We ran r2SCAN on Cl replacing S (ClS) (site 3 of 3) in rubidium thallium sulfide (RbTlS₅) in Cm (on 1 of 20 sublattice sites) and found that its total magnetic moment per cell is 1 Bohr magnetons and its largest atomic spin magnetic moment is 0.205 Bohr magnetons. We ran MS0 on a neutral O monovacancy (VO) (site 3 of 3) in BaCrSeO₆ in C2 (27 atoms per supercell) and found that its total magnetic moment per cell is 4 Bohr magnetons and its largest atomic spin magnetic moment is 1.917 Bohr magnetons.